DFT results

an O vacancy with added N near the interface of amorphous SiO2 on amorphous InGaZnO4, 2.2 Å into the amorphous InGaZnO4 from interface 2 by HSE (remark: one site in one model; the defect moves or rebonds away from this site; an unsure charge correction; a lower structure may be missing; not checked against measurements) -> Eb(N) at EF = EC of a-InGaZnO4 (vs. free N atom, Eb > 0 means bound) 4.49 eV